Calculated properties

Q: What does r²SCAN give for IrGaS [Pmn21, orthorhombic]?
A: The n (E ∥ a) is 3.961, the n (E ∥ b) is 4.068 and the refractive index for light polarized along the c axis is 4.367.

Q: What does r²SCAN give for Y4Ba3O9 [R32, rhombohedral]?
A: The n (E ⊥ c) is 1.968 and the refractive index for light polarized along the c axis is 1.991.

Task: estimate the r²SCAN result for BaCaTi2O6 [Amm2].
Answer: n (E ∥ a) 2.249, n (E ∥ b) 2.241 and refractive index for light polarized along the c axis 2.097

Task: estimate the r²SCAN result for Mg2Si2AsP3 [C2, monoclinic].
Answer: n (E ∥ b) 2.800, refractive index for light polarized at θ = 31° from z and φ = 180° from x 2.804 and refractive index for light polarized at θ = 59° from z and φ = 0° from x 2.862

Task: estimate the r²SCAN result for Ba4SbPO [I4mm, tetragonal].
Answer: n (E ⊥ c) 2.766 and refractive index for light polarized along the c axis 2.716

Q: What does r²SCAN and r²SCAN+rVV10 give for Zn2TeSe [R3m, rhombohedral]?
A: The n (E ⊥ c) is 2.686 and the refractive index for light polarized along the c axis is 2.689.

Q: What does r²SCAN give for SnZrO4 [I-4m2, tetragonal]?
A: The n (E ⊥ c) is 1.982 and the refractive index for light polarized along the c axis is 1.992.

Task: estimate the r²SCAN and r²SCAN+rVV10 result for CdSbP [C2, monoclinic].
Answer: n (E ∥ b) 3.592, refractive index for light polarized at θ = 55° from z and φ = 0° from x 3.838 and refractive index for light polarized at θ = 35° from z and φ = 180° from x 4.404

Q: What does r²SCAN and r²SCAN+rVV10 give for GeSbF5 [P1, triclinic]?
A: The refractive index for light polarized at θ = 22° from z and φ = 177° from x is 1.616, the refractive index for light polarized at θ = 72° from z and φ = −40° from x is 1.702 and the refractive index for light polarized at θ = 77° from z and φ = 54° from x is 1.710.

Task: estimate the r²SCAN result for BiAl2P [I-42d, tetragonal].
Answer: n (E ⊥ c) 3.258 and refractive index for light polarized along the c axis 3.261

Task: estimate the r²SCAN result for Zn2CdSe3 [Cc, monoclinic].
Answer: refractive index for light polarized at θ = 33° from z and φ = 180° from x 2.534, n (E ∥ b) 2.547 and refractive index for light polarized at θ = 57° from z and φ = 0° from x 2.548

Q: What does r²SCAN and r²SCAN+rVV10 give for AlSiAsS [P3m1, trigonal]?
A: The n (E ⊥ c) is 2.836 and the refractive index for light polarized along the c axis is 2.268.

Q: What does r²SCAN and r²SCAN+rVV10 give for Cd3MgTe4 [Amm2, orthorhombic]?
A: The n (E ∥ a) is 2.597, the n (E ∥ b) is 2.589 and the refractive index for light polarized along the c axis is 2.589.

Task: estimate the r²SCAN result for LaSrAsS [R3m, rhombohedral].
Answer: n (E ⊥ c) 2.839 and refractive index for light polarized along the c axis 2.602

Task: estimate the r²SCAN and r²SCAN+rVV10 result for HgAsP [R3m, rhombohedral].
Answer: n (E ⊥ c) 3.790 and refractive index for light polarized along the c axis 3.225

Q: What does r²SCAN give for TiCu4S4 [I-42m, tetragonal]?
A: The n (E ⊥ c) is 3.027 and the refractive index for light polarized along the c axis is 3.017.

Q: What does r²SCAN and r²SCAN+rVV10 give for Hg2GeSe4 [I-4, tetragonal]?
A: The n (E ⊥ c) is 3.106 and the refractive index for light polarized along the c axis is 2.993.

Task: estimate the r²SCAN result for ZnSiAsP [Cc, monoclinic].
Answer: n (E ∥ b) 3.188, refractive index for light polarized at θ = 66° from z and φ = 0° from x 3.188 and refractive index for light polarized at θ = 24° from z and φ = 180° from x 3.212

Task: estimate the r²SCAN result for Hf4Ca3SrO12 [Pm, monoclinic].
Answer: n (E ∥ b) 2.013, refractive index for light polarized at θ = 52° from z and φ = 180° from x 2.022 and refractive index for light polarized at θ = 38° from z and φ = 0° from x 2.028

Q: What does r²SCAN give for InAgGeS4 [I-4, tetragonal]?
A: The n (E ⊥ c) is 2.399 and the refractive index for light polarized along the c axis is 2.398.

Task: estimate the r²SCAN result for Ba2S3 [I41md, tetragonal].
Answer: n (E ⊥ c) 2.232 and refractive index for light polarized along the c axis 2.174

Task: estimate the r²SCAN result for C4H4Li2O6 [Cc].
Answer: refractive index for light polarized at θ = 18° from z and φ = 180° from x 1.500, n (E ∥ b) 1.567 and refractive index for light polarized at θ = 72° from z and φ = 0° from x 1.612

Task: estimate the r²SCAN result for Y13La3O24 [P1, triclinic].
Answer: refractive index for light polarized at θ = 82° from z and φ = −164° from x 1.952, refractive index for light polarized at θ = 82° from z and φ = −72° from x 1.954 and refractive index for light polarized at θ = 12° from z and φ = 62° from x 1.954

Q: What does r²SCAN give for MoO2F2 [Pmc21, orthorhombic]?
A: The n (E ∥ a) is 1.389, the n (E ∥ b) is 1.681 and the refractive index for light polarized along the c axis is 1.705.

Task: estimate the r²SCAN result for Ti2CaO5 [C2, monoclinic].
Answer: refractive index for light polarized at θ = 28° from z and φ = 180° from x 2.143, refractive index for light polarized at θ = 62° from z and φ = 0° from x 2.171 and n (E ∥ b) 2.309

Measurements on CaGa2O4 (phase not stated) find a refractive index of 1.751 (at 589 nm, least principal value) and a refractive index of 1.778 (at 589 nm, greatest principal value).
Task: estimate the r²SCAN result for CaGa2O4 [Ama2].
Answer: n (E ∥ a) 1.772, n (E ∥ b) 1.778 and refractive index for light polarized along the c axis 1.814

Q: What does r²SCAN give for GaCdAsS [R3m, rhombohedral]?
A: The n (E ⊥ c) is 2.957 and the refractive index for light polarized along the c axis is 2.798.

Q: What does r²SCAN give for Tl3AsO4 [P63, hexagonal]?
A: The n (E ⊥ c) is 2.046 and the refractive index for light polarized along the c axis is 2.093.

Q: What does r²SCAN give for Ba2Te2O5 [Pm, monoclinic]?
A: The refractive index for light polarized at θ = 8° from z and φ = 180° from x is 1.911, the n (E ∥ b) is 1.999 and the refractive index for light polarized at θ = 82° from z and φ = 0° from x is 2.025.

Q: What does r²SCAN and r²SCAN+rVV10 give for Au2BaGeSeS3 [P1, triclinic]?
A: The refractive index for light polarized at θ = 55° from z and φ = −90° from x is 2.425, the refractive index for light polarized at θ = 35° from z and φ = 98° from x is 2.518 and the refractive index for light polarized at θ = 86° from z and φ = 3° from x is 2.706.

Q: What does r²SCAN and r²SCAN+rVV10 give for AlInSeS2 [Cmc21, orthorhombic]?
A: The n (E ∥ a) is 2.488, the n (E ∥ b) is 2.282 and the refractive index for light polarized along the c axis is 2.496.

Q: What does r²SCAN and r²SCAN+rVV10 give for Ga2S3 [Cm, monoclinic]?
A: The refractive index for light polarized at θ = 82° from z and φ = 180° from x is 2.143, the refractive index for light polarized at θ = 8° from z and φ = 0° from x is 2.244 and the n (E ∥ b) is 2.269.